{"formula": "Cs2PbO3", "sg": "Cmc21", "xc": "PBEsol", "theoretical smallest direct gap [eV]": 1.618}
{"formula": "TiWCN", "sg": "Amm2", "xc": "HSE06", "density of states within about 0.2 eV of the Fermi level [states/eV per atom]": 0.133, "spin polarisation near the Fermi level [%]": -30.99, "largest spin moment on one atom [μB]": 0.511}